Calculated properties

CdGe0.625Si0.375P2 (I-42d), random alloy
functional: r2SCAN
mixing energy: 1.1 meV atom⁻¹
regular-solution coefficient of the mixing energy: 0.019 eV per shared site
mass density: 4.35 g/cm³
volume in excess of the Vegard's law prediction: 0.0 %